| Compound | Symmetry | Case | Method | Result |
|---|---|---|---|---|
| monoclinic N1 Se3 Zn1 | C2/m, #12 | at 4.5 GPa | PBE+D3(BJ) | longest Zn–neighbour distance in the first coordination sphere 2.592 Å; volume change -8.740 % |
| trigonal Al2 As1 Ga2 N3 | P3m1, #156 | - | SevenNet-0 (machine-learned potential) | volume per atom 13.4 Å³ per atom |